Compound; Symmetry; Case; Method; Remark; Result
Cr2Ta5V; I4/mmm; biaxially strained by +4.5% in the (110) plane, cell otherwise fixed; HSE06; doubtful: the average over energy may be far from the value at the Fermi level itself, and can even change the other way; average DOS within approximately ±0.2 eV of the Fermi level 0.908 states/eV per atom
K2SI3Br3; Fmm2; +1.6% biaxial strain in the (001) plane; PBEsol; -; CBM effective mass 0.22 m₀